First-principles data

Mn5Co (space group P-62m), +4.5% shear strain between [0001] and [11-20] by WC → computed E_gap 0.00 eV
O (oxygen) (space group P42/mnm), under 4.5 GPa by HSE06+D3 (remark: doubtful: two programs disagree under rVV10) → lattice parameter a 4.095 Å, average nearest-neighbor distance 1.206 Å, smallest first-neighbour distance of oxygen 1.206 Å, maximum first-shell O–neighbour separation r_max 1.206 Å, volume strain ε_V -30.26 %
Ba-Pt-Cu-Sn compound Ba2Pt3CuSn4 (space group P-4m2), under 1 GPa by HSEsol → mean atomic volume 23.0 Å³/atom
Ba-Mg-La-Co compound BaMg2LaCo (space group P4/mmm) by AM05 → DOS near E_F (about ±0.2 eV) 0.729 states/eV per atom
Au-In-Al compound Au6InAl (space group P4/mmm) by MACE-MPA-0 (machine-learned potential) → mean atomic volume 18.1 Å³/atom
Hf-Cu-Ga compound HfCuGa (space group Pnma), cell parameters taken from HfCuSi by r²SCAN → DOS near E_F (about ±0.4 eV) 0.494 states/eV per atom
TiSn3SSe7 (space group P3m1), -0.75% biaxial strain in the (0001) plane by HSE06+D3 → mean atomic volume 25.0 Å³/atom
CaMn2Sb2 (calcium manganese antimonide) (space group P-3m1), ε_biax = +1% in the (0001) plane by PET-OMat-S (machine-learned potential) (remark: not the ground state; doubtful: it relaxed to a cell whose proportions differ from the given one's by over 8%) → mean atomic volume 27.0 Å³/atom
Ag-Sn compound Ag7Sn2 (space group P-3m1), cell parameters taken from Ag7Al2 by GGA-PBEsol → computed E_gap 0.00 eV
NaYIn2Br6 (sodium yttrium indium bromide) (space group R3) by GGA-PBEsol → E_form -1.44 eV atom⁻¹
C4H10Se (space group P1) by rVV10 → density 1.642 g/cc, average nearest-neighbor distance 1.152 Å, unit cell dimension c 10.71 Å, average Se-site bond length (first coordination sphere) 1.491 Å
TiCuAl (space group Imma) by GGA-PBEsol → E_form -0.33 eV atom⁻¹